{"compound": "Sn₂Mg₂SiGeO₁₀", "space_group": "Cm", "method": "PBE", "remark": "doubtful: the cell and its end members may not have kept one structure", "energy of mixing from MgSnGeO5 and MgSnSiO5 in the Amm2 structure [meV/atom]": 1.211}